DFT results

## HBr(ads) → Br(ads) + H(ads) on Mo(321) with 7.2 Br atoms per nm² preadsorbed, A = 1.11 nm²
rev-vdW-DF2 results
remark: this method missed its lab check on clean surfaces' barriers; the saddle is mainly another motion than the bond's breaking; the clean surface's value is doubtful
ΔE_TS relative to the clean surface (gas-phase reference for both): 0.33 eV

## the reaction Ru(CH2CHCH2)2(cod)* + O* → Ru(CH2CHCH2)2* + cyclo[CH(O)CH2CH2CHCHCH2CH2CH]* on Ru(0001) precovered with 7.5 O per nm², 1.59 nm² cell, cod: 1,5-cyclooctadiene
rev-vdW-DF2 results
remark: this method missed its lab check on clean surfaces' barriers; only an estimate, as no saddle converged; the clean surface's cell may differ in width; the clean surface's value is doubtful
ΔE_TS relative to the clean surface (gas-phase reference for both): 2.36 eV